Calculated properties

Crystal; System; Method; Remark; Minimum energy thermochemically required for the reaction at 0 K [eV]
reaction SbH2(NH2)(g) + e⁻ → SbH2⁻(g) + NH2(g); -; ωB97M-V//ωB97X-D3(BJ); not checked against measurements; 1.22
e + GaH(OH)2 → OH + GaH(OH)+ + 2e (dissociative ionization, gas phase); -; ωB97M-V//ωB97X-D3(BJ); not checked against measurements; 11.67
Fe atom loss on electron ionization of gas-phase Fe(O2CH) (giving rearranged O2CH⁺ + 2e⁻); -; PBE0-D3(BJ)//ωB97X-D3(BJ); "not checked against measurements; a ground state's spin is unsure"; 11.40
gas-phase ion-pair formation e⁻ + GaCl2(OPh) → GaCl(OPh)⁺ (rearranged) + Cl⁻ + e⁻; -; ωB97M-V//ωB97X-D3(BJ); not checked against measurements; 7.94
the gas-phase dissociative electron attachment e⁻ + c-C3H6 → C3H5 (SMILES [CH]1CC1) + H⁻; parent molecule: cyclopropane; r2SCAN-D4//ωB97X-D3(BJ); not checked against measurements; 3.69
the gas-phase dissociative ionization e⁻ + Al(NMe3) → Al + NMe3⁺ + 2 e⁻; -; PBE0-D3(BJ)//ωB97X-D3(BJ); not checked against measurements; 8.27
gas-phase dissociative ionization e⁻ + Co(EtCp)H → CoH + EtCp⁺ + 2 e⁻; -; B2GP-PLYP-D3(BJ)//ωB97X-D3(BJ); "not checked against measurements; spin-contaminated; an electronic state is unsure; a ground state's spin is unsure"; 11.49
gas-phase dissociative ionization e⁻ + RhMeF2 → RhMeF⁺ + F + 2 e⁻; -; PBE0-D3(BJ)//ωB97X-D3(BJ); not checked against measurements; 12.84
the gas-phase dissociative ionization e⁻ + AsCl2(SH) → AsCl(SH)⁺ + Cl + 2 e⁻; -; PBE0-D3(BJ)//ωB97X-D3(BJ); not checked against measurements; 11.13
the gas-phase ion-pair formation e⁻ + SeI4 → SeI3⁺ + I⁻ + e⁻; -; CCSD(T)//ωB97X-D3(BJ); not checked against measurements; 5.11
Br⁻ formation from gas-phase FeBr by electron attachment with loss of atomic Fe; -; PBE0-D3(BJ)//ωB97X-D3(BJ); "not checked against measurements; a ground state's spin is unsure"; -0.16
reaction Al(OH)3(g) + e⁻ → Al(OH)2(g) + OH⁺(g) + 2e⁻; -; PBE0-D3(BJ)//ωB97X-D3(BJ); not checked against measurements; 18.22
the gas-phase ion-pair formation e⁻ + ZrCl3(dmp) → ZrCl2(dmp)⁺ + Cl⁻ + e⁻; dmp: 3-dimethylaminopropyl; r2SCAN-D4//ωB97X-D3(BJ); not checked against measurements; 6.93
gas-phase ion-pair formation e⁻ + YCp2 → YCp⁺ + Cp⁻ + e⁻; -; ωB97M-V//ωB97X-D3(BJ); not checked against measurements; 7.87
gas-phase dissociative ionization e⁻ + AlMe(NHtBu) → Al(NHtBu) + CH3⁺ + 2 e⁻; -; r2SCAN-D4//ωB97X-D3(BJ); not checked against measurements; 11.94
IrF2(OH)⁻ + F dissociation channel of electron attachment to an isolated IrF3(OH) molecule; -; CCSD(T)//ωB97X-D3(BJ); not checked against measurements; 1.04
gas-phase dissociative ionization e⁻ + AlF3(SMe2) → AlF2(SMe2) + F⁺ + 2 e⁻; -; r2SCAN-D4//ωB97X-D3(BJ); not checked against measurements; 24.40
the gas-phase ion-pair formation e⁻ + Sr(C5Me5) → Sr⁺ + C5Me5⁻ + e⁻; -; ωB97M-V//ωB97X-D3(BJ); not checked against measurements; 6.95
gas-phase dissociative electron attachment e⁻ + AlMe(NHtBu) → AlMe + NHtBu⁻; -; ωB97M-V//ωB97X-D3(BJ); not checked against measurements; 1.82
the gas-phase dissociative ionization e⁻ + W(iPr)F5 → WF5⁺ + iPr + 2 e⁻; -; r2SCAN-D4//ωB97X-D3(BJ); not checked against measurements; 10.68
TaHF2⁻ + H dissociation channel of electron attachment to an isolated TaH2F2 molecule; -; B2GP-PLYP-D3(BJ)//ωB97X-D3(BJ); not checked against measurements; 2.15
reaction VO2(g) + e⁻ → VO⁺(g) + O⁻(g) + e⁻; -; B2GP-PLYP-D3(BJ)//ωB97X-D3(BJ); not checked against measurements; 11.60
reaction C2F5CH=CH2(g) + e⁻ → CH2CHCF2CF2(g) + F⁺(g) + 2e⁻; parent molecule: 3,3,4,4,4-pentafluoro-1-butene; B2GP-PLYP-D3(BJ)//ωB97X-D3(BJ); this method's mean absolute error is over its lab check's limit; 22.62
the gas-phase dissociative ionization e⁻ + SnH(OMe)2 → SnH(OMe)⁺ + OCH3 + 2 e⁻; -; r2SCAN-D4//ωB97X-D3(BJ); not checked against measurements; 10.16